According to HSE06, tetragonal ordered BeSe0.5S0.5 (P-4m2) has a calculated minimum direct band gap of 3.61 eV.
At the r2SCAN+U level, triclinic AgCoF6 (P-1) shows a total magnetic moment per atom of 0.00 μB per atom.
At the r2SCAN level, Ba3Zn2Ga (C2/c) shows a shear modulus of 12 GPa and a modulus of elasticity of 32 GPa.
According to HSE06+D3, Cu2InAlTe4 (I-4) has a calculated minimum direct band gap of 1.75 eV, a calculated band gap including spin-orbit coupling of 1.51 eV, a ρ_calc of 5.86 g/cc and a signed distance to the hull of all other phases (positive above) of 2 meV atom⁻¹.
According to r2SCAN+U, monoclinic ZnCo3Fe8O16 (010) (Cm) (on: cation) has a cation-site NH3 adsorption energy of -1.70 eV.
According to r2SCAN, orthorhombic Pb7In16HfO40 (110) (Fmm2) has a specific surface energy of 1.11 J/m2.
According to revTPSS, interstitial H in La2AgIn8 (P4/mmm) has a net cell magnetic moment change ΔM for one added H atom of 0.00 Bohr magnetons.
According to HSE06, tetragonal KLiMgSe2 (I-4m2) has a heat of formation of -1.41 eV atom⁻¹.